Task: estimate the vdW-DF-C09 result for Nb substituting for Hf (site 1 of 2) in Hf2WTiO8 [Pm] (1 in 4).
Answer: density of states within about 0.4 eV of the Fermi level 0.454 states/eV per atom, spin polarisation near the Fermi level 11.07 %, net spin moment of the cell 1.025 μB and largest spin moment on one atom 0.467 μB

Q: What does HSE06 give for Ni<sub>5</sub>CuAg<sub>2</sub>Ru<sub>4</sub> [Cm]?
A: The density of states within about 0.4 eV of the Fermi level is 0.351 states/eV per atom, the spin polarisation near the Fermi level is -31.82 % and the largest spin moment on one atom is 1.938 μB.

Q: What does r²SCAN give for V<sub>Cu</sub><sup>0</sup> (site 2 of 2) in Cu<sub>2</sub>NiMn [I-4m2] (32-atom cell)?
A: The density of states within about 0.4 eV of the Fermi level is 0.409 states/eV per atom, the spin polarisation near the Fermi level is -16.38 %, the net spin moment of the cell is 35.03 μB and the largest spin moment on one atom is 3.880 μB.

Q: What does HSE06 give for C<sub>i</sub><sup>0</sup> in Pd<sub>4</sub>MgBa<sub>2</sub>Sb<sub>3</sub> [P-4m2] (30-atom cell)?
A: The density of states within about 0.4 eV of the Fermi level is 0.293 states/eV per atom.